Within HSE06 ΔSCF on r²SCAN geometries, an O atom (neighbours Ga at 1.88 Å (which has 4 O), Ga at 1.89 Å (3 O), Ga at 1.92 Å (4 O); 3.01 Å from the defect) at an O vacancy (charge 0; the missing O was bonded to 1 In and 2 Ga; nearest metals Ga at 1.7 Å, In at 1.9 Å, Ga at 2.4 Å, In at 3.3 Å and Ga at 3.4 Å) in amorphous InGaZnO$_{4}$ quenched at 3 K/ps (remark: not checked against measurements; a learned potential made the glass) is found to have a core-level O 1s binding-energy shift (relative to its element's mean in the defect-free film) of 0.06 eV.
Within scalar-relativistic PBE0, a single gas-phase pair of neutral Cl and Nb atoms (lowest state found, impact parameter b = 0, vs. E$_{cm}$) (remark: not checked against measurements) is found to have a distance of closest approach (at 1000 eV) of 0.544 Å and a distance of closest approach (at 3000 eV) of 0.3716 Å.
Within harmonic transition-state theory on rev-vdW-DF2, the reaction SiF2* → SiF* + F* on Si-terminated hexagonal MoSi2(10-11) (remark: this method missed its lab check on barriers) is found to have a log10 of the forward rate constant in s⁻¹ (200 °C) of 9.0, a log10 of the forward rate constant in s⁻¹ (300 °C) of 9.5, a log10 of the forward rate constant in s⁻¹ (400 °C) of 9.9, a log10 of the backward rate constant in s⁻¹ (300 °C, per site at unit coverages) of 10.1 and a log10 of the reaction probability per collision from the gas (300 °C) of 0.0.
the gas-phase dissociative ionization e⁻ + GaMeI2 → GaI2⁺ + CH3 + 2 e⁻ was studied in PBE0-D3(BJ)//ωB97X-D3(BJ) (remark: not checked against measurements), where its thermochemical threshold energy at 0 K equals 10.30 eV.
polar orthorhombic ZrO$_{2}$ (space group Pca2_1) with 3.12% of the cations replaced by Ba and 6.25% by Nb (no applied stress, one SQS realization with cell contents Zr$_{29}$Nb$_{2}$BaO$_{64}$) was studied in r²SCAN+rVV10 (remark: not checked against measurements), where its mean optical permittivity equals 5.15.
Within HSE06, a vacancy of Si next to interstitial H in alpha-quartz SiO2 [P3221] (charge 0, spin 1/2, about C1 symmetry, nucleus: Si with 4 O at 1.60 to 1.62 Å, 3.6 Å from the atom with the most spin) is found to have a net spin on the atom (in its Voronoi cell) of 0.000 electrons.
N(ads) on Ru(0001) with an existing CH coverage of 9.8 nm⁻² (1.02 nm² surface supercell) was studied in r²SCAN+rVV10//rev-vdW-DF2 (remark: the same calculation in rev-vdW-DF2 missed its lab check on clean surfaces), where its formation energy (against NH3(g) and H2(g)) equals 0.45 eV and its change in adsorption energy from the clean surface (positive if weaker) equals 0.83 eV.
the formation of the Ir(CO)2⁺/I⁻ ion pair in electron collisions with free IrI(CO)2 molecules was studied in ωB97M-V//ωB97X-D3(BJ) (remark: not checked against measurements; a ground state's spin is unsure), where its thermochemical threshold energy at 0 K equals 8.11 eV.
the aqueous cleavage of the Ta-O bond of TaO(OH)2-OTaO(OH)2 (a cluster model of Ta2O5) by HF2⁻ with NH4⁺ (3 further explicit waters, etchant at 1 mol/L, its parts already together, a path on which the metal first binds the new group) was studied in PBE0-D3(BJ)/SMD//B3LYP-D4 (remark: this method missed its lab check; no saddle was found, so a constrained structure stands in for it; in ωB97M-V/SMD it lies below a neighboring minimum, so is no barrier from that side; includes the metal's uptake of water; the metal may hold too few waters; forms with a further bridge, which can be much lower, were left out), where its Gibbs energy of the fourth transition state relative to the separated reactants (Ta-O breaks, 25 °C) equals -74.6 kJ/mol.
acetic acid adsorbed on bare Rh(111) (coverage 1.01 per nm², intact) was studied in vdW-DF2 (remark: the same calculation in r2SCAN+rVV10 missed its lab check), where its adsorption energy (negative if bound) equals -0.59 eV.
Within rev-vdW-DF2, the reaction NiCp(NO)* → Ni(NO)* + (Cp)* on Ni/Si-terminated NiSi(111) (remark: this method puts whole depositions too far uphill) is found to have a reaction energy (each species adsorbed separately) of -0.54 eV.
The reaction [C5H7O2]* + Ru(C6H6)(chd) → [C5H7O2]Ru(C6H6)* + chd (Ru(C6H6)(chd) = (benzene)(1,3-cyclohexadiene)ruthenium) at a full inhibitor layer of acetylacetone (enol) (bound by Hacac + NH2* → C5H7O2* + NH3; 3.4 per nm²), less one molecule per cell, on amorphous Si3N4 with 4.3 NH2 and 4.3 NH per nm² (1.16 nm² cell, gas at 10 Pa) was studied in transition-state theory on optB88-vdW//r²SCAN+rVV10 (remark: not checked against measurements; from a constrained structure, not a true saddle; its edge-sharing tetrahedra may be unusually reactive; one patch of a glass that a learned potential made; the slab has a lower form; the true top may be higher; with estimated vibrations), where its log10 of the net rate per site in s⁻¹, ignoring competing reactions (150 °C) equals -20.9, its log10 of the net rate per site in s⁻¹, ignoring competing reactions (250 °C) equals -17.0 and its log10 of the net rate per site in s⁻¹, ignoring competing reactions (350 °C) equals -14.4.
Within r²SCAN, the 18 Zn atoms in amorphous indium gallium zinc oxide with an atomic ratio of In:Ga:Zn = 2:1:1 (melt-quench model no. 4, without defects) (remark: not checked against measurements; a learned potential made the glass) is found to have a standard deviation over atoms of the initial-state Zn 1s shift of 0.20 eV, a lowest initial-state Zn 1s binding-energy shift (relative to their mean) of -0.47 eV and a highest initial-state Zn 1s binding-energy shift (relative to their mean) of 0.31 eV.
Sn(NMe2)4 adsorbed on bare Ge(100), with buckled dimers (p(2×2)) (molecular adsorption, coverage 0.78 nm⁻²) was studied in r²SCAN+rVV10 (remark: at best metastable, as a reacted form is lower in r2SCAN+rVV10), where its net Bader charge on the adsorbate equals 0.00 e and its vacuum level shift on adsorption equals -1.36 eV.
Within a collision-limit estimate on PBE0-D3(BJ), the gas-phase reaction BiCl2(OEt) → BiCl2 + OEt (remark: not checked against measurements) is found to have a log10 of an upper bound on the high-pressure rate constant in s⁻¹ (200 °C) of -6.7, a log10 of an upper bound on the high-pressure rate constant in s⁻¹ (300 °C) of -2.1 and a log10 of an upper bound on the high-pressure rate constant in s⁻¹ (400 °C) of 1.2.
Within PBE0-D3(BJ)//ωB97X-D3(BJ), the gas-phase dissociative ionization e⁻ + triaz → (CH3)2CHNN + NiPr⁺ (rearranged) + 2 e⁻ (parent molecule: the neutral radical of the 1,3-diisopropyltriazenido ligand) (remark: not checked against measurements) is found to have a thermochemical threshold energy at 0 K of 8.19 eV.
An F atom (bonded to Ti of the surface) of reacted ClF3 (split into Cl (on Ti), 2 × F (on Ti) and HF (with H from the slab, with no bond to the surface)) on TiN(111) covered by 2/3 ML O + 1/3 ML OH, both on the N sites that continue the bulk lattice (adsorbed at an areal density of 1.08/nm²) was studied in r²SCAN ΔSCF on r²SCAN+rVV10 geometries (remark: its lab check passed, but had no case like this; an idealized termination; other products may be lower), where its core-level F 1s binding energy (from the Fermi level, calibrated to one measured line) equals 683.84 eV.
An ordered monolayer of the carboxylic acid C13H26O2 (R-COOH → RCOO* + ½ H2, R = dodecyl) on bare W(110) surface (1-molecule cell, 4.72 molecules/nm²) was studied in optB88-vdW on rev-vdW-DF2 geometries (remark: not checked against measurements), where its reaction energy per molecule (from the uncoated surface and the gas, negative if favourable) equals -3.61 eV.
tetragonal P42/nmc ZrO$_{2}$ with Ga substituting 6.25% of the cation sites and charge-compensating vacancies on 1.56% of the O sites (lattice-matched to the polar phase's (111) plane under +2% biaxial strain, own minimum-energy orientation, cation disorder from a single Zr$_{30}$Ga$_{2}$O$_{63}$ SQS) was studied in r²SCAN+rVV10 (remark: not checked against measurements; the tetragonal cell is distorted, and is tetragonal only on average), where its mean optical permittivity equals 4.97.
Within PBEsol ΔSCF on r²SCAN+rVV10 geometries, a Cl atom (in Cl3Si; bonded to Si; one of 2 alike) of reacted SiCl4 (split into Cl3Si (on Al and N) and Cl (on Al)) on bare AlN(10-10) (coverage 1.08 per nm²) (remark: its lab check passed, but had no case like this; other products may be lower) is found to have a core-level Cl 2p3/2 binding energy (from the vacuum level of the adsorbate-free surface, calibrated to one measured line) of 204.89 eV.
Within HSE06, Y on Ge's site in α-quartz GeO2 [P3121] (in its lowest form at each charge) (remark: not checked against measurements) is found to have a relaxation volume (charge -1, Fermi level at the valence band top) of 26.7 Å³, a relaxation volume (charge -1, Fermi level at the conduction band bottom) of 17.7 Å³, a slope of the formation energy with tensile biaxial strain in the (001) plane (charge -1, Fermi level at the valence band top) of -99 meV/%, a slope of the formation energy with tensile strain under uniaxial stress along [100] (charge -1, Fermi level at the valence band top, minimum over orientations) of -61 meV/% and a slope of the formation energy with tensile strain under uniaxial stress along [100] (charge -1, Fermi level at the valence band top, maximum over orientations) of 11 meV/%.
Within LDA, polar orthorhombic (Pca21) Hf0.5Zr0.5O2 with Ga on 12.5% of the cation sites and compensating vacancies on 3.12% of the O sites (stress-free, one quasi-random Hf14Zr14Ga4O62 cell, single domain, axis 1 the long one and 3 along the polarization as counted from fluorite) (remark: not checked against measurements) is found to have an elastic constant C11 of 337 GPa, an elastic constant C22 of 366 GPa, an elastic constant C33 of 370 GPa, an elastic constant C23 of 128 GPa, an elastic constant C13 of 108 GPa and an elastic constant C12 of 136 GPa.
Ni_1/α-Al$_{2}$O$_{3}$(0001) (adatom on the bare support) (unreacted with the surface) was studied in HSE06+D3(BJ)//r²SCAN+rVV10 (remark: the same calculation in r2SCAN+rVV10 missed its lab check), where its binding energy against the free atom (positive if bound) equals 1.75 eV.
the gas-phase reaction CoEt(CO)4 → Co(CO)4 + Et was studied in a collision-limit estimate on ωB97M-V//PBE0-D3(BJ) (remark: not checked against measurements; unsure, as CCSD(T) disagrees), where its log10 of an upper bound on the high-pressure rate constant in s⁻¹ (200 °C) equals 4.1, its log10 of an upper bound on the high-pressure rate constant in s⁻¹ (300 °C) equals 7.0 and its log10 of an upper bound on the high-pressure rate constant in s⁻¹ (400 °C) equals 8.9.